Simulation summary

## O vacancy near the interface of orthorhombic Hf0.5Zr0.5O2(100) on amorphous Al2O3, z = 0.1 Å into a-Al2O3 (z = 0 at interface 2), bonding neighbors: 2 Al, 1 Hf, 1 Zr
TASK results
remark: one site in one model; a lower structure may be missing; the same calculation in HSE06 missed its lab check
(+2/0) charge transition level above the VBM of orthorhombic Hf0.5Zr0.5O2: 3.98 eV

## near-interface O interstitial in the o-Hf0.5Zr0.5O2(100)/a-SiO2 stack, 1.0 Å from interface 2 in a-SiO2, bonded to 1 O for q = +2 and to 1 Hf + 1 Si for q = -2
HISS results
remark: one site in one model; includes a wider rearrangement of the stack; the defect moves or rebonds away from this site; its depth differs with its charge; the same calculation in HSE06 missed its lab check
(+2/-2) charge transition level above the VBM of orthorhombic Hf0.5Zr0.5O2: 2.91 eV